Computed values

DFT-PBEsol predicts that Mg/Ta co-substituted ZrO₂ (monoclinic, P21/c) with cation fractions of 3.12% and 6.25%, respectively (stress-free, one quasi-random Zr29Ta2MgO64 cell) (remark: not checked against measurements) has a smallest pseudocubic lattice constant of 5.113 angstrom, an intermediate pseudocubic lattice parameter of 5.195 angstrom and a max(a_pc, b_pc, c_pc) of 5.286 angstrom.
r2SCAN+rVV10 predicts that Ba-doped, O-deficient tetragonal Hf₀.₅Zr₀.₅O₂ (P42/nmc) with Ba on 3.12% of cation sites and compensating vacancies on 1.56% of O sites (clamped to the polar phase's (001) plane at 0% biaxial strain, in its own lowest orientation, one quasi-random Zr16Hf15BaO63 cell) (remark: not checked against measurements; the tetragonal cell is distorted, and is tetragonal only on average) has a smallest pseudocubic lattice constant of 5.043 angstrom, an intermediate pseudocubic lattice parameter of 5.122 angstrom and a max(a_pc, b_pc, c_pc) of 5.272 angstrom.
DFT (LDA) predicts that tetragonal (P42/nmc) ZrO2 with Lu on 12.5% of the cation sites and Nb on 12.5% of the cation sites (stress-free, one quasi-random Zr24Lu4Nb4O64 cell) (remark: not checked against measurements) has a smallest pseudocubic lattice constant of 5.040 angstrom, an intermediate pseudocubic lattice parameter of 5.061 angstrom and a max(a_pc, b_pc, c_pc) of 5.103 angstrom.
r2SCAN+rVV10 gives HfO₂:Mg (3.12 cat%) in the monoclinic P21/c phase with compensating V_O on 1.56% of sites (clamped to the polar phase's (001) plane at -3% biaxial strain, in its own lowest orientation, one quasi-random Hf31MgO63 cell) (remark: not checked against measurements) a smallest pseudocubic lattice constant of 4.865 angstrom, an intermediate pseudocubic lattice parameter of 5.066 angstrom and a max(a_pc, b_pc, c_pc) of 5.378 angstrom.
DFT-PBEsol gives HfO₂:Gd (12.5 cat%) in the monoclinic P21/c phase with compensating V_O on 3.12% of sites (clamped to the polar phase's (111) plane at +2% biaxial strain, in its own lowest orientation, one quasi-random Hf28Gd4O62 cell) (remark: not checked against measurements) a smallest pseudocubic lattice constant of 5.003 angstrom, an intermediate pseudocubic lattice parameter of 5.143 angstrom and a max(a_pc, b_pc, c_pc) of 5.326 angstrom.
DFT (LDA) predicts that monoclinic (P21/c) HfO2 with Zr on 25% of the cation sites (stress-free, one quasi-random Hf24Zr8O64 cell) has a smallest pseudocubic lattice constant of 5.057 angstrom, an intermediate pseudocubic lattice parameter of 5.152 angstrom and a max(a_pc, b_pc, c_pc) of 5.221 angstrom.
DFT (r2SCAN) gives Gd-doped, O-deficient tetragonal ZrO₂ (P42/nmc) with Gd on 6.25% of cation sites and compensating vacancies on 1.56% of O sites (clamped to the polar phase's (001) plane at 0% biaxial strain, in its own lowest orientation, one quasi-random Zr30Gd2O63 cell) (remark: not checked against measurements) a smallest pseudocubic lattice constant of 5.099 angstrom, an intermediate pseudocubic lattice parameter of 5.112 angstrom and a max(a_pc, b_pc, c_pc) of 5.292 angstrom.
DFT (LDA) predicts that (Gd,Ce):ZrO₂, tetragonal P42/nmc, 12.5% Gd plus 6.25% Ce cation-site substitution with compensating vacancies on 3.12% of O sites (stress-free, one quasi-random Zr26Gd4Ce2O62 cell) (remark: not checked against measurements) has a smallest pseudocubic lattice constant of 5.096 angstrom, an intermediate pseudocubic lattice parameter of 5.113 angstrom and a max(a_pc, b_pc, c_pc) of 5.120 angstrom.
DFT (LDA) gives monoclinic (P21/c) ZrO2 with Gd on 12.5% of the cation sites and compensating vacancies on 3.12% of the O sites (stress-free, one quasi-random Zr28Gd4O62 cell) (remark: not checked against measurements) a smallest pseudocubic lattice constant of 5.139 angstrom, an intermediate pseudocubic lattice parameter of 5.199 angstrom and a max(a_pc, b_pc, c_pc) of 5.278 angstrom.
r2SCAN+rVV10 gives antipolar orthorhombic (Pbca) Hf0.5Zr0.5O2 with Mn on 9.38% of the cation sites and compensating vacancies on 4.69% of the O sites (stress-free, one quasi-random Zr15Hf14Mn3O61 cell) (remark: not checked against measurements) a smallest pseudocubic lattice constant of 5.033 angstrom, an intermediate pseudocubic lattice parameter of 5.092 angstrom and a max(a_pc, b_pc, c_pc) of 5.188 angstrom.
r2SCAN+rVV10 predicts that antipolar orthorhombic (Pbca) HfO2 with Al on 6.25% of the cation sites and compensating vacancies on 1.56% of the O sites, with the dopants filling adjacent cation planes in turn, normal to the polar phase's b axis (stress-free, Hf30Al2O63 cell) (remark: not checked against measurements) has a smallest pseudocubic lattice constant of 4.984 angstrom, an intermediate pseudocubic lattice parameter of 5.020 angstrom and a max(a_pc, b_pc, c_pc) of 5.193 angstrom.
hybrid DFT (HSE06) predicts that Hf₀.₅Zr₀.₅O₂:La (6.25 cat%) in the monoclinic P21/c phase with compensating V_O on 1.56% of sites (stress-free, one quasi-random Hf15Zr15La2O63 cell) (remark: not checked against measurements) has a smallest pseudocubic lattice constant of 5.164 angstrom, an intermediate pseudocubic lattice parameter of 5.228 angstrom and a max(a_pc, b_pc, c_pc) of 5.334 angstrom.